First-principles data

Compound, Space group, Case, Functional, Remark, Result
Ag₂AuSn₂, P3m1, in the Pd₂AuSn₂ lattice, r2SCAN+SOC, -, calculated Eg 0.00 eV
RbNa₂CuO₂, Pnnm, -, DFT (r2SCAN), -, lowest optical-branch frequency at the BZ center (negative for an imaginary mode) 45.04 cm⁻¹
tantalum arsenide, I4₁md, +0.5% uniaxial deformation along [001], AM05, -, mean atomic volume 17.0 Å³ per atom
RbAcSeTe, R3m, -, DFT (r2SCAN), -, low-frequency dielectric constant 10.8
LiTeF₆, Fm3̄m, -, DFT-PBEsol, -, formation energy per atom -2.21 eV per atom
CaAs₂S₄, R3̄m, -, LDA+SOC, doubtful: it includes the strain energy of another functional's geometry, formation energy per atom -0.75 eV per atom
Mg2Zn2STe3, Pm, -, M06-SX, -, calculated lowest direct band-gap energy E_dir 1.625 eV
BaMgS₂O₈, R3̄, -1.2% isotropic strain within the (101̄0) plane, DFT-PBEsol, -, low-frequency dielectric constant 7.9
VCr3, Immm, -, DFT (r2SCAN), -, unit cell dimension a 2.862 Å; b 4.043 Å; c 8.104 Å; density 7.330 g/cm^3; mean nearest-neighbour (NN) spacing 2.462 Å
MoPtAl₂, P4/mmm, -1% isotropic strain within the (001) plane, DFT-PBEsol, -, DOS near EF (about ±0.2 eV) 0.695 states/eV per atom; mean carrier speed at the Fermi energy 3.434 10⁵ m/s; strain energy Es 1.081 meV/atom; ⟨σ∥⟩ (tension positive) -1.049 GPa
LaPdCuZn, R3m, -3.6% isotropic strain within the (112̄0) plane, r2SCAN+D3(BJ)-ATM+SOC, -, DOS near EF (about ±0.2 eV) 0.522 states/eV per atom; mean carrier speed at the Fermi energy 5.228 10⁵ m/s; ⟨σ∥⟩ (tension positive) -5.268 GPa
sodium hydrogen fluoride, R3̄m, -, hybrid DFT (HSE06), -, calculated Eg 9.22 eV